Simulation summary

- rhombohedral Si2CGe (R3m, rhombohedral), +4.5% (0001) biaxial strain, out-of-plane dimension fixed: DFT (PBE) mean distance to the closest neighbouring atom 2.103 Å, minimum first-shell distance around C 1.922 Å, longest C–X distance (X = first-shell neighbor) 2.240 Å
- rhombohedral MoNaSO (R3m, rhombohedral), +2% (0001) biaxial strain, out-of-plane dimension fixed: r2SCAN meta-GGA mean distance to the closest neighbouring atom 2.299 Å, minimum first-shell distance around Mo 2.249 Å, longest Mo–X distance (X = first-shell neighbor) 2.392 Å
- ReNbS2Te2, sheet, +3.6% biaxial strain in its plane: DFT (PBEsol) mean distance to the closest neighbouring atom 2.521 Å, geometric thickness (center to center of the outermost atoms) 3.352 Å, minimum first-shell distance around S 2.418 Å, longest S–X distance (X = first-shell neighbor) 2.488 Å
- rhombohedral ZnCdS2 (R3m, rhombohedral), in the unit cell of CdZnSe2: DFT (PBEsol) mean distance to the closest neighbouring atom 2.475 Å, mean bond length between the S site and its 4 nearest neighbours 2.537 Å
- Hf2NP (R-3m), on the lattice of Ti2NP: DFT (PBE) mean distance to the closest neighbouring atom 2.253 Å, mean bond length between the Hf site and its 3 nearest neighbours 2.178 Å
- MnTiO2Br2 (Pmm2), +2% uniaxial strain along [100], other dimensions held: rev-vdW-DF2 mean distance to the closest neighbouring atom 2.183 Å, minimum first-shell distance around Br 2.514 Å, longest Br–X distance (X = first-shell neighbor) 2.620 Å
- orthorhombic Mg5ZnP2BiAs (Amm2, orthorhombic), in the unit cell of Cd5ZnP2BiAs: DFT (PBEsol) mean distance to the closest neighbouring atom 2.522 Å, mean radius of the first coordination shell around the magnesium site 2.675 Å
- YGaN2 (I41/amd), on the lattice of YInN2: DFT (PBE) mean distance to the closest neighbouring atom 2.253 Å, mean bond length between the Ga site and its 6 nearest neighbours 2.361 Å
- rhombohedral Ga2In3As5 (R3m, rhombohedral), +1.6% (11-20) biaxial strain, out-of-plane dimension fixed: r2SCAN meta-GGA mean distance to the closest neighbouring atom 2.554 Å, minimum first-shell distance around In 2.624 Å, longest In–X distance (X = first-shell neighbor) 2.681 Å
- Ge2SbInTe5 (P3m1), +2.4% biaxial strain in the (0001) plane, other dimensions held: r2SCAN+rVV10 mean distance to the closest neighbouring atom 2.943 Å, minimum first-shell distance around Sb 2.996 Å, longest Sb–X distance (X = first-shell neighbor) 3.250 Å
- rhombohedral Mn2Te3 (R-3c, rhombohedral), +1.6% (0001) biaxial strain, out-of-plane dimension fixed: DFT (PBEsol) mean distance to the closest neighbouring atom 2.658 Å, minimum first-shell distance around Te 2.658 Å
- HfNF (P-1), +2% biaxial strain in the (001) plane, other dimensions held: DFT (PBE) mean distance to the closest neighbouring atom 2.084 Å, minimum first-shell distance around F 2.111 Å, longest F–X distance (X = first-shell neighbor) 2.478 Å
- monoclinic NbTa3N4 (C2, monoclinic), [010]–[100] shear strain: +3.38%: r2SCAN meta-GGA mean distance to the closest neighbouring atom 2.196 Å, minimum first-shell distance around Nb 2.200 Å, longest Nb–X distance (X = first-shell neighbor) 2.299 Å
- Ga3O4 (Fd-3m), +1.6% uniaxial strain along [001], other dimensions held: DFT (PBE) mean distance to the closest neighbouring atom 2.055 Å, minimum first-shell distance around Ga 2.053 Å, longest Ga–X distance (X = first-shell neighbor) 2.075 Å
- trigonal Hg2ZnSTe2 (P3m1, trigonal), in the unit cell of CdHg2STe2: DFT (PBEsol) mean distance to the closest neighbouring atom 2.626 Å, mean bond length between the Zn site and its 4 nearest neighbours 2.628 Å
- monoclinic TiO2 (P21/c, monoclinic), in the unit cell of ZrO2: DFT (PBE) mean distance to the closest neighbouring atom 1.827 Å, mean bond length between the Ti site and its 7 nearest neighbours 2.221 Å
- orthorhombic Ti2ZrHfN4 (Pmmm, orthorhombic), +1.6% (010) biaxial strain, out-of-plane dimension fixed: DFT (PBE) mean distance to the closest neighbouring atom 2.215 Å, minimum first-shell distance around N 2.214 Å, longest N–X distance (X = first-shell neighbor) 2.288 Å
- orthorhombic Co2Sc3Ge3 (Cmcm, orthorhombic), +2% (001) biaxial strain, out-of-plane dimension fixed: r2SCAN meta-GGA mean distance to the closest neighbouring atom 2.536 Å, minimum first-shell distance around Ge 2.332 Å, longest Ge–X distance (X = first-shell neighbor) 2.462 Å
- VTaO4 (R-3m), on the lattice of LuTaO4: DFT (PBE) mean distance to the closest neighbouring atom 2.146 Å, mean bond length between the V site and its 8 nearest neighbours 2.287 Å
- TaNbB2 (Amm2), +0.75% shear strain between [001] and [100]: DFT (PBEsol) mean distance to the closest neighbouring atom 2.129 Å, minimum first-shell distance around Nb 2.386 Å, longest Nb–X distance (X = first-shell neighbor) 2.557 Å
- InGaAsSb (R3m), on the lattice of InGaPSb: DFT (PBEsol) mean distance to the closest neighbouring atom 2.560 Å, mean bond length between the As site and its 4 nearest neighbours 2.541 Å
- cubic MgRh (Pm-3m, cubic), in the unit cell of RhAl: DFT (PBE) mean distance to the closest neighbouring atom 2.599 Å, mean bond length between the Mg site and its 8 nearest neighbours 2.599 Å
- orthorhombic MnPdPtCo (Pmmm, orthorhombic), uniaxial [010] strain of -2.4%, laterally clamped: DFT (PBE) mean distance to the closest neighbouring atom 2.652 Å, minimum first-shell distance around Co 2.652 Å, longest Co–X distance (X = first-shell neighbor) 2.691 Å
- trigonal Al4Te2SeS (P3m1, trigonal), in the unit cell of Ga4Te2SeS: PBE+D3(BJ) mean distance to the closest neighbouring atom 2.522 Å, mean bond length between the Al site and its 4 nearest neighbours 2.545 Å